First-principles data

- Mg8Cu2AlZn (space group P422, No. 89), +1% uniaxial deformation along [001]: LDA atomic volume 18.6 A^3/atom